Simulation summary

organosilicate glass (SiCOH) with one methyl group to each Si (modelled as Si22C22O33H66), reaction Si-CH3 + HBr → Si-Br + CH4 of one molecule with one Si-CH3 bond, at one 1.85 Å bond picked for a low product, with the attacked Si bonded to 2 O and 2 C, and the leaving C to 3 H and 1 Si at angles of 111°, 111° and 112° to the bond, with the molecule beside it, before it reacts by r2SCAN+rVV10 (remark: the glass is a bond-switching model) → r(Si_attacked–C_leaving) 1.85 Å, d(Si–Br) between the attacked atom and the Br from the molecule 4.23 Å, distance of the transferred hydrogen atom from the molecule's bromine atom 1.43 Å, distance between the leaving-group carbon and the transferring hydrogen 4.17 Å
CH2-bridged OSG (SiCOH) with CH2 at 25% of the bridging sites (modeled as Si32C16O48H32), reaction Si-C + HBr → Si-Br + H-C of one molecule with one Si-C bond, at one 1.87 Å bond picked for a low product, with the attacked Si bonded to 2 O and 2 C, and the leaving C to 2 H and 2 Si at angles of 103°, 114° and 116° to the bond, with the molecule beside it, before it reacts by r2SCAN+rVV10 (remark: the glass is a bond-switching model) → r(Si_attacked–C_leaving) 1.86 Å, d(Si–Br) between the attacked atom and the Br from the molecule 4.09 Å, distance of the transferred hydrogen atom from the molecule's bromine atom 1.44 Å, distance between the leaving-group carbon and the transferring hydrogen 4.43 Å